Calculated properties

## S<sub>4</sub>VW, sheet
PBEsol results
a: 3.143 angstrom
cell parameter along the b axis: 5.456 angstrom
average nearest-neighbour interatomic distance: 2.348 angstrom
geometric thickness (center to center of the outermost atoms): 3.043 angstrom
minimum first-shell distance around W: 2.376 angstrom
maximum first-shell bond length around tungsten: 2.390 angstrom

## AuInSe<sub>2</sub> [P3m1]
PBE results
remark: without LO-TO splitting
highest optical phonon frequency at Γ: 188 cm-1

## LiAgGa2S4 [I-42m], +2.4% biaxial strain in the (001) plane
rSCAN results
calculated E<sub>g</sub>^dir: 1.740 eV

## Bi2O2Se [I4/mmm]
PBEsol+D3(BJ) results
remark: without LO-TO splitting
highest optical phonon frequency at Γ: 464 cm-1